Calculated properties

BiCa₂ [P-62m] by r2SCAN+rVV10 -> density 4.92 g/cm^3, atomisation energy per atom 3.17 eV/atom, Fermi-level density of states 0.389 per eV per atom
WSc₃O₆ [Ia-3] by r2SCAN -> density 5.77 g/cm^3, energy above the lowest-energy combination of other phases 184 meV/atom, atomisation energy per atom 6.91 eV/atom
TbCoGe2 [Cmcm] by PBE -> density 8.40 g/cm^3, Fermi-level density of states 0.47 per eV per atom
VFeMgO₄ [Imma] by r2SCAN+U -> density 4.41 g/cm^3